{"compound": "SnSiO4", "space_group": "Cmmm", "system": "neutral O interstitial, 24-atom cell", "method": "GGA-PBEsol", "largest shift of a host atom [Å]": 0.711}